Computed values

amorphous mixed oxide of indium, gallium and zinc in the atomic proportions 2:1:2, metal with a share of the trapped electrons at interstitial H (charge -1; with two electrons trapped on metals) by HSE06 on r²SCAN geometries (remark: such values missed their lab check; a learned potential made the glass; some sites may ionize in a larger cell; most sites include a lasting rearrangement of the glass; most sites are probably less stable than at charge +1) -> average magnitude of C_Q(⁷¹Ga) over 4 such Ga sites 16.1 MHz, lowest gallium-71 quadrupolar coupling magnitude C_Q across 4 sites where the atom is gallium 9.2 MHz, ⁷¹Ga QCC magnitude (C_Q), max. of 4 sites where the metal is Ga 22.5 MHz, 1σ spread of the ⁷¹Ga NQCC (C_Q, absolute value) across 4 Ga-occupied sites 6.6 MHz